Calculated properties

DFT-PBEsol run on IrNi4CuAl4 [Cm], under biaxial strain of +3% in the (100) plane, other dimensions fixed finished: average nearest-neighbor distance = 2.482 Å, shortest Cu–neighbor distance in the first coordination shell = 2.546 Å, d_max from Cu to its first coordination shell = 2.731 Å
DFT-r2SCAN run on Ba6Zn2HgIn3 [Immm], +2.25% shear strain between [010] and [100] finished: average nearest-neighbor distance = 3.592 Å, shortest In–neighbor distance in the first coordination shell = 3.593 Å, d_max from In to its first coordination shell = 3.673 Å
DFT-PBEsol run on Sb5Ga2P6As [R3m], at the lattice parameters of In5Ga2P6As finished: average nearest-neighbor distance = 2.608 Å, average distance from the Sb site to its 4 nearest neighbors = 2.703 Å
DFT-r2SCAN run on LaInHgS3 [Cmcm], +1% uniaxial strain along [100], other dimensions held finished: average nearest-neighbor distance = 2.595 Å, shortest In–neighbor distance in the first coordination shell = 2.787 Å, d_max from In to its first coordination shell = 3.280 Å
DFT-r2SCAN run on Ca2Pd2Sn3Pb [Cm], at the lattice parameters of Ca2Pd2Sn3Ge finished: average nearest-neighbor distance = 2.815 Å, average distance from the Pb site to its 7 nearest neighbors = 3.003 Å
DFT-r2SCAN run on TiAl2 [Cmcm], at the lattice parameters of TiSi2 finished: average nearest-neighbor distance = 2.510 Å, Al-site bond distance averaged over the first neighbor shell = 2.714 Å
DFT-r2SCAN run on CoB [Pnma], +4.5% [100]/[010] shear strain finished: average nearest-neighbor distance = 1.944 Å, shortest Co–neighbor distance in the first coordination shell = 2.061 Å, d_max from Co to its first coordination shell = 2.179 Å
DFT-r2SCAN run on MgLa3O [Pm-3m], +2% [001] uniaxial strain, lateral dimensions fixed finished: average nearest-neighbor distance = 2.784 Å, shortest Mg–neighbor distance in the first coordination shell = 3.622 Å, d_max from Mg to its first coordination shell = 3.659 Å